Calculations on Mn3AlC (Pm-3m) (spins alternating (111) planes) with PBEsol yield a DOS near EF (about ±0.4 eV) of 0.897 states/eV per atom, a largest single-site spin moment (m_max) of 1.362 μB and a total energy relative to the ferromagnetically initialized calculation of 23.11 meV per Mn atom. As measured, Mn3AlC (perovskite type, Pm-3m) has an ordered moment of 1.25 μB (for Mn). With PBEsol, we obtain for zirconium(IV) silicate (R3̄m) a lowest Γ-point phonon frequency excluding acoustic modes (imaginary reported as negative) of -296.5 cm-1, a relative permittivity εr (electronic contribution, averaged over directions) of 6.026 and a mean long-wavelength refractive index of 2.455. In the lab, ZrSiO4 (zircon, I41/amd) shows an electronic permittivity of 3.84 (at optical frequencies, approximate) and a refractive index of 1.923 (at 589.3 nm, 293 K).